Simulation summary

[RPBE ΔSCF on r2SCAN+rVV10 geometries] clean Co(0001), surface Co atom (bonded to 9 Co, and to Cl of the adsorbate; level with the adsorbate-free surface's top heavy atom; one of 2 alike) beside reacted ClF3 (split into Cl (on Co) and 3 × F (on Co)), adsorbed at a surface density of 1.19 × 10¹⁴ per cm² (remark: its lab check passed, but had no case like this; other products may be lower; about the mean of a spin-split line): core-level Co 2p3/2 binding-energy shift (relative to the substrate's own line) = -0.26 eV
[PBEsol ΔSCF on r2SCAN+rVV10 geometries] bare CoSi2(111), ending in a Si-Co-Si trilayer, surface Co atom (bonded to 7 Si, and to Al of the adsorbate; 0.6 Å below the adsorbate-free surface's top heavy atom) beside intact adsorbed AlMe2(OiPr), coverage 0.91 per nm² (remark: its lab check passed, but had no case like this; at best metastable, as a reacted form is lower): core-level Co 2p3/2 binding-energy shift (relative to the substrate's own line) = -0.04 eV